GGA-PBEsol predicts that In segregated at the Σ5 (210)[001] symmetric tilt grain boundary in fcc Ir (area per solute atom of 0.83 nm²) (remark: only its sign in r2SCAN was checked against measurements; the fracture surfaces are metastable) has a ΔW$_{sep}$ per solute atom (Rice-Wang), solute at the most stable site of either fracture surface, negative for embrittlement of -1.81 eV.

HSE predicts that a manganese-for-gallium substitution (MnGa) in Ga$_{7}$AlAs$_{8}$ (F$\bar{4}$3m) (ordered alloy, Wyckoff position 4a, coordinated by 4 As at an average distance of 2.46 Å, chemical potentials referenced to the elemental phases) (remark: a hybrid suits this metal reservoir poorly; not checked against measurements) has an E$_{form}$ (E$_{F}$ at midgap) of 0.04 eV, an equilibrium charge state for a mid-gap Fermi level of -1 e, an energy of formation for net charge 0 with the electron chemical potential at the VBM of 0.50 eV and an energy of formation for net charge -1 with the electron chemical potential at the VBM of 0.78 eV.

rev-vdW-DF2 predicts that the reaction Rh(MeCp)(chd)* → Rh(cyclo[CH2CHCHCHCHCH])(MeCp)* + H* on Rh(211) precovered with 7.9 NH per nm² (1.78 nm² cell, chd: 1,3-cyclohexadiene) (remark: the barrier may be too low, as DFT didn't follow the whole path) has a r(C···H) of the scissile bond in the transition structure of 1.67 Å, a transition-state imaginary-mode wavenumber with immobile slab atoms, sign dropped of 828 cm-1, a transition-state net Bader charge of the adsorbate of -0.42 e and a ZPE correction to the forward barrier of -0.27 eV.

HSE predicts that the hafnium–chlorine complex (HfZr–ClO) in monoclinic ZrO$_{2}$ (P2$_{1}$/c) (charge 0, spin 1/2, on the O site with 3 Zr at a mean 2.09 Å, about C1 symmetry, nucleus: Cl with 1 Hf at 2.42 Å, 2 Zr at 2.44 to 2.59 Å and 3 O at 2.65 to 2.70 Å, part of the defect, 2.44 Å from the atom with the most spin) (remark: the isotropic part lacks core polarization; in a test radical the isotropic part was over 25% off the all-electron value) has a ³⁵Cl isotropic hyperfine coupling constant of -2.88 MHz and an A$_{aniso}$(³⁵Cl) (A∥ = A$_{iso}$ + 2A_aniso) of 0.40 MHz.